Simulation summary

crystal & space group & functional & calculated absorption threshold measured from the band-gap energy [eV] & direct optical absorption onset E$_{onset}$ at 10 μm⁻¹ [eV] & ideal solar cell efficiency for a 0.5 μm thick absorber with direct absorption only [%] \\
\hline
monoclinic CsPo$_2$Ti & #15 & r²SCAN+rVV10 shifted to the HSE06 gap & 0.14 & 2.50 & 22.5 \\